Calculated properties

pristine surface of amorphous HfO$_{2}$, surface O atom (bonded to H and 2 Hf; donating an H bond to O; 0.2 Å above the adsorbate-free surface's top heavy atom) beside reacted EtOH (split into C2H5O (on Hf) and H (on O)), θ = 0.84 nm⁻² by r2SCAN+rVV10 (remark: one small patch, and a learned potential made the glass; other products may be lower) → O-H bond distance 1.01 Å, smallest bonded O–Hf distance 2.12 Å, largest bond length d(O–Hf) 2.14 Å, d(H···O) of the donated H-bond 1.60 Å